Computed values

HSE06 run on Sn2Si5C6Ge in Cm, gallium incorporated on the silicon sublattice (site 2 of 5), Ga doping level: 6.67% finished: density of electronic states g(E) within roughly 0.4 eV on either side of the Fermi level = 0.069 states/eV per atom
SG4 run on W4Ti2CN5 in P3m1 finished: density of electronic states g(E) within roughly 0.4 eV on either side of the Fermi level = 0.434 states/eV per atom
PBEsol run on Sn4CuAg4Au in Pm, lead incorporated on the tin sublattice (next to 4 Ag, 1 Au, 2 Cu and 3 Sn), Pb doping level: 12.5% finished: density of electronic states g(E) within roughly 0.4 eV on either side of the Fermi level = 0.330 states/eV per atom
HSE06+D3(BJ) run on Pt2Ta2ZrSe10 in P3m1, neutral vacancy on the tantalum sublattice (site 2 of 2), supercell size: 45 atoms finished: density of electronic states g(E) within roughly 0.4 eV on either side of the Fermi level = 0.235 states/eV per atom
HSE06 run on rhombohedral molybdenum diboride, indium incorporated on the molybdenum sublattice, In doping level: 12.5% finished: density of electronic states g(E) within roughly 0.4 eV on either side of the Fermi level = 0.168 states/eV per atom
HSE06 run on In3PtBa in P4/nmm, neutral vacancy on the platinum sublattice, supercell size: 30 atoms finished: density of electronic states g(E) within roughly 0.4 eV on either side of the Fermi level = 0.408 states/eV per atom
BEEF-vdW run on CoSr2O2Br2 in I4/mmm, phosphorus incorporated on the oxygen sublattice, substitution level 1/10 finished: density of electronic states g(E) within roughly 0.4 eV on either side of the Fermi level = 0.310 states/eV per atom, spin polarisation near the Fermi level = -68.17 %, total spin moment per cell = 12.91 μ_B, highest spin moment of any atom = 2.249 μ_B
SCAN+rVV10 run on Pt2Ir in P-3m1 finished: density of electronic states g(E) within roughly 0.4 eV on either side of the Fermi level = 1.291 states/eV per atom
HSE06 run on GaCr4 in I4/m (remark: doubtful: the average over energy may be far from the value at the Fermi level itself, and can even change the other way) finished: density of electronic states g(E) within roughly 0.4 eV on either side of the Fermi level = 0.426 states/eV per atom
LDA run on NbVO4 in P2/c finished: density of electronic states g(E) within roughly 0.4 eV on either side of the Fermi level = 0.517 states/eV per atom, spin polarisation near the Fermi level = 96.29 %, highest spin moment of any atom = 1.684 μ_B
vdW-DF-cx run on A15 niobium-tin in Pm-3n finished: density of electronic states g(E) within roughly 0.4 eV on either side of the Fermi level = 1.147 states/eV per atom
PBEsol run on Ni3CoB2 in Fmm2, iron incorporated on the cobalt sublattice, Fe doping level: 25% finished: density of electronic states g(E) within roughly 0.4 eV on either side of the Fermi level = 0.777 states/eV per atom, spin polarisation near the Fermi level = -14.28 %, highest spin moment of any atom = 1.672 μ_B
mBEEF run on Ga2IrZr5 in I4/mmm finished: density of electronic states g(E) within roughly 0.4 eV on either side of the Fermi level = 0.856 states/eV per atom
PBEsol run on Nb8V in I4/mmm, W substituting for Nb (14-fold site), 6.25% W finished: density of electronic states g(E) within roughly 0.4 eV on either side of the Fermi level = 1.349 states/eV per atom
r2SCAN+SOC run on Mg2RuPt9 in P4/mmm, Au substituting for Pt (site 3 of 4), 1 in 18 finished: density of electronic states g(E) within roughly 0.4 eV on either side of the Fermi level = 0.861 states/eV per atom
r2SCAN+SOC run on AgPt3Sr2Ge4 in C222 finished: density of electronic states g(E) within roughly 0.4 eV on either side of the Fermi level = 0.424 states/eV per atom
PBEsol run on Hf3CN2 in P-1 finished: density of electronic states g(E) within roughly 0.4 eV on either side of the Fermi level = 0.259 states/eV per atom
TM run on W7Nb in P4/mmm, chromium incorporated on the niobium sublattice, substitution level 1/4 finished: density of electronic states g(E) within roughly 0.4 eV on either side of the Fermi level = 0.426 states/eV per atom
LDA run on Cu3Au in Pmmm finished: density of electronic states g(E) within roughly 0.4 eV on either side of the Fermi level = 0.265 states/eV per atom
r2SCAN run on CoRuMoSi3 in R3m, arsenic incorporated on the silicon sublattice (next to 4 Co and 6 Si), substitution level 1/18 finished: density of electronic states g(E) within roughly 0.4 eV on either side of the Fermi level = 0.327 states/eV per atom
mBEEF run on Ti10Ga6C in P-31m, Ta substituting for Ti (site 1 of 3), 10% Ta finished: density of electronic states g(E) within roughly 0.4 eV on either side of the Fermi level = 0.809 states/eV per atom
optB88-vdW run on ZrNbAl4 in F-43m finished: density of electronic states g(E) within roughly 0.4 eV on either side of the Fermi level = 0.424 states/eV per atom
GAM run on Ga4CuPt3Ca2 in P-4m2, scandium incorporated on the calcium sublattice, substitution level 1/8 finished: density of electronic states g(E) within roughly 0.4 eV on either side of the Fermi level = 0.505 states/eV per atom
r2SCAN+rVV10 run on Mn2Fe3Ga3 in Pmmm, neutral Fe vacancy (site 1 of 3), 32-atom cell finished: density of electronic states g(E) within roughly 0.4 eV on either side of the Fermi level = 0.545 states/eV per atom, spin polarisation near the Fermi level = -30.74 %, total spin moment per cell = 51 μ_B, highest spin moment of any atom = 3.216 μ_B